Computed values

[PBEsol ΔSCF on r2SCAN+rVV10 geometries] (101) face of alpha-cristobalite SiO₂ carrying 4.9 hydroxyls per square nanometre as single silanols, C atom (in C4H11O2Si; bonded to 3 H and O) of the adsorbed product of the step O-Si(nPr)(OMe)2* + H2O → O-Si(nPr)(OH)(OMe)* + MeOH (earlier: Si(nPr)(OMe)3 binds at O-H and loses OMe as MeOH), adsorption density 0.61 nm⁻² (remark: not checked against measurements; the product may have lower forms): core-level C 1s binding-energy shift (relative to C bonded to 3 H and O in gaseous Si(nPr)(OMe)3) = -0.25 eV